- NiRhIrZr in Pmmm, orthorhombic: PBEsol DOS within ~0.2 eV of E_F 0.929 states/eV per atom, ⟨v_F⟩ 3.483 10⁵ m/s, VRH shear modulus G 117.9 GPa, VRH Young's modulus 303.9 GPa, ħω_p (directional average) 5.212 eV, ρ × λ (directional average) 8.078 10⁻¹⁶ Ω m²